Calculated properties

When Pb3Si5 (Pmm2) (-1% uniaxial strain along [100]) is calculated with DFT (PBE), the calculated band gap is 0.00 eV. When monoclinic ordered Si0.5Ge0.125Sn0.375 (Cm) (uniaxial strain ∥ [100]: +2%) is calculated with vdW-DF-cx, the calculated band gap is 0.00 eV.